With r²SCAN+rVV10 with HSE06 band edges, we obtain for an Y$_{\mathrm{As}}$ center in α-As$_2$Te$_3$ (Wyckoff position 4i, 3-fold coordinated by Te, average bond length 2.67 Å) (remark: a lower state may be missing; this method missed its lab check) a single stable charge state of the dopant of 0.00 e.

Calculations on a Ge$_{\mathrm{C}}$ center in diamond (C) with HSE06 yield a single stable charge state of the dopant of 0.00 e.

With HSE06, we obtain for interstitial Ar in CuAu-ordered GaAlAs2 in P-4m2 (an ordered alloy) (remark: a lower state may be missing; this method missed its lab check) a single stable charge state of the dopant of 0.00 e.

Calculations on Gd on In's site in zinc-blende InP in F-43m with DD-RSH-CAM yield a single stable charge state of the dopant of 0.00 e.

Calculations on Pb on Ge's site in alpha-GeTe in R3m with r²SCAN+rVV10 with HSE06 band edges (remark: this method missed its lab check) yield a single stable charge state of the dopant of 0.00 e.

Calculations on a Zr$_{\mathrm{Ti}}$ center in tetragonal O$_3$PbTi in #99 with r²SCAN with HSE06 band edges yield a single stable charge state of the dopant of 0.00 e.

Calculations on a Ni$_{\mathrm{i}}$ center in ordered Ge$_{0.25}$Si$_{0.75}$ in #115 (atomically ordered alloy) with r²SCAN with HSE06 band edges (remark: a lower state may be missing; a further charge may be stable; this method missed its lab check) yield a single stable charge state of the dopant of 0.00 e.

Calculations on O on S's site in 3R-MoS2 in R3m (on the 3a site with 3 Mo neighbours at a mean 2.40 Å) with DD-RSH-CAM yield a single stable charge state of the dopant of 0.00 e.

Calculations on an Er$_{\mathrm{Zr}}$ center in t-O$_2$Zr with r²SCAN with HSE06 band edges (remark: a further charge may be stable; this method missed its lab check) yield a single stable charge state of the dopant of -1 e.

With DD-RSH-CAM, we obtain for La on As's site in As2Se3 in C2/m (on the 4i site with 3 Se neighbours at a mean 2.47 Å) (remark: this method missed its lab check) a single stable charge state of the dopant of 0.00 e.

With HSE06, we obtain for an In$_{\mathrm{Ga}}$ center in zinc blende GaSb a single stable charge state of the dopant of 0.00 e.

Calculations on a Nb$_{\mathrm{Ta}}$ center in orthorhombic N$_5$Ta$_3$ (8f Wyckoff site, 6 N neighbours, mean distance 2.09 Å) with r²SCAN with HSE06 band edges (remark: a lower state may be missing) yield a single stable charge state of the dopant of 0.00 e.

With HSE06, we obtain for a S$_{\mathrm{Te}}$ center in TeZn in #216 a single stable charge state of the dopant of 0.00 e.

With r²SCAN with HSE06 band edges, we obtain for interstitial Li in α-Si3N4 in P31c (remark: the carriers may be the host's own; a lower state may be missing; a further charge may be stable) a single stable charge state of the dopant of 1 e.

With r²SCAN with HSE06 band edges, we obtain for a Ga$_{\mathrm{Sc}}$ center in ordered Sc$_{0.125}$Al$_{0.875}$N in #8 (atomically ordered alloy) a single stable charge state of the dopant of 0.00 e.

Calculations on Ti on Sb's site in rhombohedral Sb2Te3 in R-3m with DD-RSH-CAM (remark: a further charge may be stable; this method missed its lab check) yield a single stable charge state of the dopant of 0.00 e.